[DFT-r2SCAN] monoclinic ordered In₀.₂₅Al₀.₁₂₅Ga₀.₆₂₅P₀.₇₅Sb₀.₂₅ in Pm, no. 6 (remark: doubtful: the gap is so narrow that the bands may be crossed or inverted): computed minimum direct energy gap = 0.015 eV
[DFT-HSE06] rhombohedral Nb₂O₈Pb₃ in R3̄m, no. 166: computed minimum direct energy gap = 4.390 eV, direction-averaged hole mass mh (harmonic mean) = 0.866 m_e
[DFT-HSE06] monoclinic Cu₂HgS₃SeSi in Cm, no. 8: computed minimum direct energy gap = 1.487 eV
[TM] monoclinic Pt₂Se₆Zr in C2/m, no. 12, under biaxial strain of -2.4% in the (001) plane: computed minimum direct energy gap = 0.661 eV
[HSE06+D3] C6H4F4Br2P2 in P-1: computed minimum direct energy gap = 3.888 eV
[MS2] tetragonal PbSe₅Zn₄ in I4̄m2, no. 119: computed minimum direct energy gap = 1.418 eV
[rMS-RPBEl] C4H5F3O3 in P-1: computed minimum direct energy gap = 5.520 eV
[PBE0] monoclinic Pb₆SSeTe₄ in Cm, no. 8, under biaxial strain of -1% in the (100) plane: computed minimum direct energy gap = 1.519 eV